DFT results

HSE03 run on Ni4Zn3Al (I4/mmm, tetragonal) finished: calculated band gap = 0.0 eV
HSE06 run on ordered Ga0.2Al0.8As0.2Sb0.8 (R3m, rhombohedral) finished: calculated band gap = 0.4 eV
PBEsol run on CaLu2Ru (P4/mmm) finished: calculated band gap = 0.0 eV
HSE06 run on Sc2ZnSnO6 (R3, rhombohedral) finished: calculated band gap = 4.9 eV
HSE03 run on Rb2BaPtO4 (I-4m2, tetragonal), lattice parameters set to K2BaPtO4 values (remark: doubtful) finished: calculated band gap = 0.2 eV
DD-r2SCANH run on Sr2SF2 (P-3m1, trigonal) finished: calculated band gap = 5.9 eV
HSE06 run on ordered W0.5Mo0.5 (C2/m, monoclinic), lattice parameters set to TaMo values finished: calculated band gap = 0.0 eV
vdW-DF run on ordered Hf0.5Ti1.5CN (I4/mmm, tetragonal) finished: calculated band gap = 0.0 eV
r2SCAN run on AlB4N4P (R3m, rhombohedral), strained +3.6% in shear between [11-20] and [1-100] finished: calculated band gap = 0.0 eV
N12 run on ordered In3Se0.5S1.5 (Pm, monoclinic) finished: calculated band gap = 0.0 eV
HSE06 run on PbO2 (I4/m, tetragonal), -4.5% [110] uniaxial strain, lateral dimensions fixed finished: calculated band gap = 1.6 eV; vs lab value: unstrained PbO2 (β, P42/mnm): optical gap = 1.7 eV
HISS run on V2Pd8NiRu (C2/m), +2.4% uniaxial strain along [010] finished: calculated band gap = 0.0 eV